According to HSE06 + SOC, electrons in baddeleyite-type tantalum oxynitride has a Seebeck coefficient at 300 K (doping 1e+18 per cm³) of -477 μV/K, a Seebeck coefficient at 300 K (doping 1e+19 per cm³) of -283 μV/K, a Seebeck coefficient at 300 K (doping 1e+20 per cm³) of -116 μV/K and a Seebeck coefficient at 300 K (doping 1e+21 per cm³) of -53 μV/K. According to r2SCAN + SOC, electrons in AgMnO4 (space group P21/c) (remark: The undoped crystal's own electrons and holes change the coefficient by 10 μV/K or more up to 10¹⁸ per cm³ at 600 K and up to 10²⁰ at 900 K, and the second set's often at heavier doping and lower temperature too. Those values, of which some even have their sign reversed, hang on the gap, and on giving electrons and holes the same relaxation time. r2SCAN usually makes a gap too narrow. HSE06 gives these bands a gap of 1.41 eV) has a Seebeck coefficient at 300 K (doping 1e+18 per cm³) of -674 μV/K, a Seebeck coefficient at 300 K (doping 1e+19 per cm³) of -476 μV/K, a Seebeck coefficient at 300 K (doping 1e+20 per cm³) of -284 μV/K and a Seebeck coefficient at 300 K (doping 1e+21 per cm³) of -115 μV/K. At the HSE06 + SOC level, electrons in Sn₂SiS₄ (space group #14) shows a Seebeck coefficient at 300 K (doping 1e+18 per cm³) of -574 μV/K, a Seebeck coefficient at 300 K (doping 1e+19 per cm³) of -376 μV/K, a Seebeck coefficient at 300 K (doping 1e+20 per cm³) of -187 μV/K and a Seebeck coefficient at 300 K (doping 1e+21 per cm³) of -55 μV/K. According to r2SCAN + SOC, electrons in Na₃Rh(NO₂)₆ (sodium hexanitrorhodate(III)) (space group #166) (remark: The electrons are so heavy that they may hop rather than move in bands, which the calculation assumes) has a Seebeck coefficient at 300 K (doping 1e+18 per cm³) of -793 μV/K, a Seebeck coefficient at 300 K (doping 1e+19 per cm³) of -595 μV/K, a Seebeck coefficient at 300 K (doping 1e+20 per cm³) of -396 μV/K and a Seebeck coefficient at 300 K (doping 1e+21 per cm³) of -193 μV/K.